DFT results

CsSnBi (P63mc), (10-10) surface, 4.0 Å film
functional: HSE03
electron affinity: 3.44 eV

(010) Mg2CdS3 surface (Fdd2), thickness t = 12.1 Å
functional: DFT-HSE06
electron affinity: 3.34 eV

(001) Tl2ReCl2Br4 surface (C2/m), thickness t = 17.7 Å
functional: DFT-HSE06
remark: not the ground state
electron affinity: 4.29 eV

(100) SrTcO3 surface (C2/m), thickness t = 12.2 Å
functional: DFT-r2SCAN
electron affinity: 2.95 eV